rhombohedral Co2Ag2Cu (space group R3m) / EAM (force field) / c44: 38.73 GPa / ν_VRH: 0.359 / longitudinal acoustic velocity (polycrystalline average): 4.609 km s⁻¹ / aggregate shear-wave velocity VS: 2.160 km s⁻¹ / ΘD (elastic): 300.8 K
tetragonal Mn2Fe5In (space group I4/mmm) / PBEsol / c44: 140.9 GPa / highest spin moment of any atom: 2.561 Bohr magnetons / ν_VRH: 0.348 / longitudinal acoustic velocity (polycrystalline average): 5.423 km s⁻¹ / aggregate shear-wave velocity VS: 2.620 km s⁻¹ / ΘD (elastic): 385.2 K
tetragonal MoCo2 (space group I4_1/amd) / PET-OMat-S (machine-learned potential) / c44: 134.2 GPa / ν_VRH: 0.301 / longitudinal acoustic velocity (polycrystalline average): 6.047 km s⁻¹ / aggregate shear-wave velocity VS: 3.227 km s⁻¹ / ΘD (elastic): 468.2 K
trigonal CoNiCuAl2 (space group P3m1) / EAM (force field) / c44: 21.35 GPa / ν_VRH: 0.405 / longitudinal acoustic velocity (polycrystalline average): 5.014 km s⁻¹ / aggregate shear-wave velocity VS: 2.001 km s⁻¹ / ΘD (elastic): 274.2 K
Pb3AsClBr2 (space group P4/mmm) / PBEsol (remark: doubtful: differences from other cells or methods may come from unequal k-meshes, smearings or other settings) / c44: 9.39 GPa
hexagonal CsTaBr3 (space group P6_3/mmc) / PET-MAD-S 1.6 (machine-learned potential) / c44: 19.41 GPa / ν_VRH: 0.270 / longitudinal acoustic velocity (polycrystalline average): 2.473 km s⁻¹ / aggregate shear-wave velocity VS: 1.388 km s⁻¹ / ΘD (elastic): 145.9 K
rhombohedral Ga4BNP4 (space group R3m) / MACE-MPA-0 (machine-learned potential) / c44: 36.47 GPa / ν_VRH: 0.301 / estimated Vickers hardness (empirical correlation): 5.862 GPa / longitudinal acoustic velocity (polycrystalline average): 5.750 km s⁻¹ / aggregate shear-wave velocity VS: 3.067 km s⁻¹ / ΘD (elastic): 395.1 K
trigonal Eu2H3F (space group P-3m1) / SevenNet-l3i5 (machine-learned potential) / c44: 19.93 GPa / ν_VRH: 0.361 / longitudinal acoustic velocity (polycrystalline average): 3.429 km s⁻¹ / aggregate shear-wave velocity VS: 1.599 km s⁻¹ / ΘD (elastic): 226.2 K
tetragonal W8Pt (space group I4/mmm) / EAM (force field) / c44: 142.8 GPa / ν_VRH: 0.292 / longitudinal acoustic velocity (polycrystalline average): 4.927 km s⁻¹ / aggregate shear-wave velocity VS: 2.670 km s⁻¹ / ΘD (elastic): 352.1 K
tetragonal ordered Zn0.4Hg0.6Te (space group I-4m2) / Stillinger-Weber (force field) / c44: 17.82 GPa / ν_VRH: 0.343 / longitudinal acoustic velocity (polycrystalline average): 3.062 km s⁻¹ / aggregate shear-wave velocity VS: 1.495 km s⁻¹ / ΘD (elastic): 158.4 K
cubic RuAgP (space group F-43m) / PBEsol / c44: 40.14 GPa / ν_VRH: 0.383 / longitudinal acoustic velocity (polycrystalline average): 5.322 km s⁻¹ / aggregate shear-wave velocity VS: 2.321 km s⁻¹ / ΘD (elastic): 315.7 K
tetragonal LiIn3As2S2 (space group P-4m2) / PET-MAD-S 1.6 (machine-learned potential) / c44: 30.96 GPa / ν_VRH: 0.288 / longitudinal acoustic velocity (polycrystalline average): 4.094 km s⁻¹ / aggregate shear-wave velocity VS: 2.234 km s⁻¹ / ΘD (elastic): 252.1 K
Co8NiAg (space group P3m1) / SevenNet-0 (machine-learned potential) / c44: 42.60 GPa / ν_VRH: 0.359 / longitudinal acoustic velocity (polycrystalline average): 5.480 km s⁻¹ / aggregate shear-wave velocity VS: 2.573 km s⁻¹ / ΘD (elastic): 379.1 K
Y2PdAg (space group Fm-3m), on the lattice of Sc2PdAg / r2SCAN / c44: 57.21 GPa / ν_VRH: 0.387 / longitudinal acoustic velocity (polycrystalline average): 5.111 km s⁻¹ / aggregate shear-wave velocity VS: 2.196 km s⁻¹ / ΘD (elastic): 277.4 K
tetragonal Co4Ag3 (space group I4/mmm) / EAM (force field) / c44: 72.55 GPa / ν_VRH: 0.349 / longitudinal acoustic velocity (polycrystalline average): 4.639 km s⁻¹ / aggregate shear-wave velocity VS: 2.233 km s⁻¹ / ΘD (elastic): 311.3 K
tetragonal ZrNi2Ge3 (space group I4/mmm) / PET-OMat-S (machine-learned potential) / c44: 63.54 GPa / ν_VRH: 0.299 / longitudinal acoustic velocity (polycrystalline average): 5.277 km s⁻¹ / aggregate shear-wave velocity VS: 2.825 km s⁻¹ / ΘD (elastic): 375.4 K
tetragonal Ti5CoSi2 (space group P-4m2) / PET-OMat-S (machine-learned potential) / c44: 38.82 GPa / ν_VRH: 0.333 / longitudinal acoustic velocity (polycrystalline average): 6.370 km s⁻¹ / aggregate shear-wave velocity VS: 3.185 km s⁻¹ / ΘD (elastic): 435.5 K
tetragonal Hf2Cu2GeSiAs2 (space group P-4m2) / PET-OMat-S (machine-learned potential) / c44: 65.11 GPa / ν_VRH: 0.281 / longitudinal acoustic velocity (polycrystalline average): 4.667 km s⁻¹ / aggregate shear-wave velocity VS: 2.574 km s⁻¹ / ΘD (elastic): 336.8 K
trigonal ScAl6BAs8 (space group P3m1) / SevenNet-l3i5 (machine-learned potential) / c44: 18.44 GPa / ν_VRH: 0.344 / longitudinal acoustic velocity (polycrystalline average): 5.136 km s⁻¹ / aggregate shear-wave velocity VS: 2.502 km s⁻¹ / ΘD (elastic): 294.4 K
Ti5Mo4Ni (space group P4/mmm) / PET-OMat-S (machine-learned potential) / c44: 6.87 GPa / ν_VRH: 0.452 / longitudinal acoustic velocity (polycrystalline average): 4.988 km s⁻¹ / aggregate shear-wave velocity VS: 1.470 km s⁻¹ / ΘD (elastic): 200.6 K
LiCo3C (space group Pm-3m) / PBEsol / c44: 71.14 GPa / highest spin moment of any atom: 0.715 Bohr magnetons / ν_VRH: 0.281 / longitudinal acoustic velocity (polycrystalline average): 7.242 km s⁻¹ / aggregate shear-wave velocity VS: 3.998 km s⁻¹ / ΘD (elastic): 616.7 K
hexagonal ZrNb2AlC2 (space group P6_3/mmc) / PET-OMAD-S (machine-learned potential) / c44: 135.2 GPa / ν_VRH: 0.228 / longitudinal acoustic velocity (polycrystalline average): 7.001 km s⁻¹ / aggregate shear-wave velocity VS: 4.159 km s⁻¹ / ΘD (elastic): 570.6 K
tetragonal Zr4FeCu3 (space group P4/mmm) / EAM (force field) / c44: 73.63 GPa / ν_VRH: 0.333 / longitudinal acoustic velocity (polycrystalline average): 4.734 km s⁻¹ / aggregate shear-wave velocity VS: 2.368 km s⁻¹ / ΘD (elastic): 313.4 K
cubic Rh2AuGe (space group Fm-3m), in the unit cell of Rh2CuGe / r2SCAN / c44: 36.55 GPa / ν_VRH: 0.452 / longitudinal acoustic velocity (polycrystalline average): 5.354 km s⁻¹ / aggregate shear-wave velocity VS: 1.578 km s⁻¹ / ΘD (elastic): 227.4 K